Relaxed structures from a DFT study of the aqueous equilibrium [CrO2(OH)2] + C2H5NO2 ⇌ [CrO3(C2H5NO2)] + H2O; ligand, in any protonation state: glycinate

They can include metastable forms and fragments. Learned potentials proposed many of the starting structures.

A dissolved species (2 C, 1 Cr, 5 H, 1 N and 5 O atoms, singlet), relaxed in B3LYP-D4 in a continuum of water:
14
pbc="F F F"
Cr 0.915 -1.894 -0.669
N 0.501 1.369 0.587
C -0.94 1.013 0.544
C -1.302 0.03 -0.558
O -2.466 -0.122 -0.877
O -0.31 -0.609 -1.146
H 0.675 2.058 1.332
H 1.099 0.544 0.777
H -1.21 0.561 1.51
H -1.525 1.932 0.413
O 1.687 -1.346 0.626
O 1.904 -2.073 -1.905
O 0.151 -3.251 -0.336
H 0.822 1.788 -0.298

A dissolved species (2 C, 1 Cr, 5 H, 1 N and 5 O atoms, singlet), relaxed in B3LYP-D4 in a continuum of water:
14
pbc="F F F"
Cr -1.512 -0.117 1.599
N 0.067 0.532 -1.481
C 1.279 0.105 -0.736
C 1.007 -0.929 0.346
O -0.25 -1.11 0.704
O 1.927 -1.562 0.827
H 0.322 1.206 -2.216
H -0.626 0.991 -0.863
H 2.005 -0.304 -1.449
H 1.719 0.993 -0.259
O -1.035 0.101 3.103
O -2.88 -0.93 1.537
O -1.625 1.284 0.829
H -0.401 -0.261 -1.942

A dissolved species with 12 outer waters (2 C, 1 Cr, 29 H, 1 N and 17 O atoms, singlet), relaxed in B3LYP-D4 in a continuum of water:
50
pbc="F F F"
Cr 1.605 -1.489 -1.315
N -1.841 1.275 -0.661
C -2.075 0.456 -1.866
C -0.931 -0.483 -2.203
O -0.979 -1.171 -3.212
O 0.053 -0.481 -1.34
H -2.644 1.895 -0.502
H -1.731 0.679 0.192
H -2.98 -0.153 -1.727
H -2.238 1.118 -2.728
O 1.895 -1.86 0.21
O 2.775 -0.566 -1.922
O 1.392 -2.789 -2.191
H -0.983 1.889 -0.765
O 0.386 -3.869 1.544
H 1.033 -3.273 1.115
H 0.117 -3.384 2.354
O -1.355 -0.479 1.539
H -1.397 -1.272 0.954
H -0.424 -0.151 1.528
O -0.505 2.733 2.898
H -1.396 2.35 2.898
H 0.079 2.014 2.545
O -1.66 -2.793 0.036
H -2.506 -3.202 0.271
H -0.98 -3.313 0.53
O -0.461 -2.155 3.604
H -0.947 -1.53 3.016
H -1.052 -2.347 4.347
O 0.312 2.949 -1.001
H 0.157 3.639 -0.312
H 1.165 2.529 -0.752
O 2.058 -1.027 3.697
H 2.259 -0.641 4.562
H 1.179 -1.46 3.805
O 1.06 0.769 1.868
H 1.696 1.04 1.17
H 1.545 0.192 2.505
O 2.671 1.678 -0.203
H 2.919 0.966 -0.826
H 3.48 2.185 -0.036
O -3.234 -1.16 -4.904
H -3.696 -0.323 -4.745
H -2.458 -1.13 -4.305
O -0.192 4.726 1.051
H -1.03 5.2 0.936
H -0.371 4.048 1.752
O 3.267 -0.899 -4.701
H 3.118 -0.757 -3.744
H 3.847 -0.17 -4.966

A dissolved species with 12 outer waters (2 C, 1 Cr, 29 H, 1 N and 17 O atoms, singlet), relaxed in B3LYP-D4 in a continuum of water:
50
pbc="F F F"
Cr -0.25 -2.549 1.571
N -0.781 1.057 -0.997
C -1.698 1.103 0.159
C -1.565 -0.094 1.08
O -2.152 -0.122 2.153
O -0.793 -1.048 0.626
H -0.873 1.917 -1.55
H 0.227 0.979 -0.691
H -1.498 2.007 0.749
H -2.737 1.147 -0.197
O 0.691 -2.061 2.763
O 0.553 -3.437 0.517
O -1.537 -3.309 2.13
H -0.995 0.251 -1.636
O 1.865 0.831 -0.238
H 2.137 -0.116 -0.355
H 2.065 1.089 0.694
O 1.007 0.381 4.226
H 0.8 -0.482 3.82
H 0.168 0.9 4.178
O -3.895 -2.69 0.59
H -4.055 -1.74 0.703
H -3.197 -2.897 1.241
O 1.402 -1.565 -3.323
H 0.447 -1.398 -3.155
H 1.741 -0.729 -3.725
O 2.422 0.772 -4.404
H 1.777 1.224 -4.969
H 2.579 1.391 -3.646
O -1.237 1.981 3.88
H -0.8 2.611 3.259
H -1.735 1.371 3.305
O 2.28 1.764 2.293
H 1.903 1.217 3.036
H 3.179 2.007 2.562
O -2.421 -3.239 -1.663
H -2.991 -3.72 -2.28
H -2.997 -3.027 -0.887
O -1.282 -1.06 -2.747
H -1.802 -0.813 -3.526
H -1.736 -1.859 -2.36
O 2.921 2.349 -2.224
H 2.43 3.185 -2.227
H 2.549 1.833 -1.463
O 2.525 -1.74 -0.845
H 2.132 -1.717 -1.757
H 1.967 -2.369 -0.353
O 0.261 3.643 2.215
H 1.042 3.041 2.17
H -0.042 3.732 1.299
